DFT results

At the TM level, Pb at the As position (site 3 of 3) in Ca2NbNi3As4 in C222 (1-in-12 replacement) shows a density of states within about 0.4 eV of the Fermi level of 0.494 states/eV per atom.

According to HISS, AlPtPd2 in C2/m has a density of states within about 0.4 eV of the Fermi level of 0.479 states/eV per atom.

At the r2SCAN level, melilite-type Sr2CdGe2OS6 shows an elastic constant C44 of 14.71 GPa, a Poisson's ratio (Hill average) of 0.315, a longitudinal speed of sound in a polycrystal of 4.379 km/s, a transverse speed of sound in a polycrystal of 2.276 km/s and an elastic Debye temperature of 261.8 K.

According to PBEsol, ZnCu4NiSe8 in R3m has a theoretical band gap of 0.00 eV.

According to MVS, LaScGa2 in Fm-3m has a density of states within about 0.2 eV of the Fermi level of 0.390 states/eV per atom and a mean Fermi velocity of 5.666 10⁵ m/s.

At the r2SCAN level, a neutral Zn vacancy (site 3 of 6) in MgZn6Se7 in R3m (42-atom supercell, referenced to the pure elements) shows a defect formation energy of 3.91 eV.

According to PBEsol, MoFeGa in P-62m has a lattice constant a of 6.965 Å and a lattice constant c of 2.762 Å.

At the BLYP level, the (110) surface of Sc2NbZn in P4/mmm (d_slab = 8.7 Å) (remark: doubtful: it includes the strain energy of another functional's geometry) shows a surface energy of 1.02 J/m2.

At the r2SCAN level, BiSO in I4/mmm shows a mean electron mass of 0.35 m_e.

According to r2SCAN, Y2Zn2Pb in P4/mbm has a lattice constant a of 7.191 Å, a lattice constant c of 4.485 Å, a density of 7.385 g/cm³, a mean distance to the nearest neighbour of 2.788 Å and a mean distance from Pb to its 4 nearest neighbours of 2.862 Å.

According to vdW-DF-cx, the (110) surface of LaRhP in I41md (7.2 Å film) (remark: doubtful: it includes the strain energy of another functional's geometry) has a surface energy of 1.42 J/m2.

At the MACE-MPA-0 (machine-learned potential) level, CoNi4Cu5 in C2/m shows a bulk modulus of 159 GPa.

At the LAK level, ZrMo2Ga4 in I4/mmm shows a density of states within about 0.4 eV of the Fermi level of 0.477 states/eV per atom.

At the HSE06 level, the (100) surface of Ta2NbMo5 in I4/mmm (d_slab = 4.5 Å) shows a work function of 4.54 eV.

At the PBEsol level, the (10-10) surface of Hf3Cu4Si2 in P-62m (d_slab = 5.4 Å) shows a work function of 3.63 eV.

At the PBEsol level, Ga at the Al position (site 1 of 2) in MnAl3 in I4/mmm (1-in-27 replacement) (remark: doubtful: the average over energy may be far from the value at the Fermi level itself, and can even change the other way) shows a density of states within about 0.4 eV of the Fermi level of 0.420 states/eV per atom and a spin polarisation near the Fermi level of -4.37 %.

According to r2SCAN+D3(BJ)-ATM, the (110) surface of Nb4Ru5Zn in P4/mmm (d_slab = 4.4 Å) has a surface energy of 2.33 J/m2.

At the r2SCAN+D3(BJ) level, SiSTe in P2_1/c shows a mean electron mass of 0.82 m_e.

At the optB86b-vdW level, Cd4SnGe3As8 in C2 shows a theoretical band gap of 0.00 eV.

According to r2SCAN+D3(BJ), a neutral Sn-on-Pd antisite in PdSnS4 in C2/m (36-atom cell, from the pure elements) has a defect formation energy of -0.75 eV.

According to r2SCAN, AlB7P6As2 in P3m1 has a lattice constant a of 3.262 Å and a lattice constant c of 22.47 Å.

At the r2SCAN level, Mn at the Ru position in LaYRu4 in F-43m (1-in-16 replacement) (remark: doubtful) shows a substitution energy of -0.50 eV.

According to HSE06, B at the Ga position (site 2 of 7) in Ga7AlP8 in Cm (7.14% B-doped) has a theoretical widest gap near the Fermi level of 1.354 eV and a theoretical gap between filled and empty levels of 1.354 eV.

According to LC-ωPBE, N at the P position (site 1 of 2) in Ga7P2As3Sb2 in R3m (25% N-doped) (remark: doubtful: the cell isn't fully relaxed) has a theoretical widest gap near the Fermi level of 3.480 eV and a theoretical gap between filled and empty levels of 3.480 eV.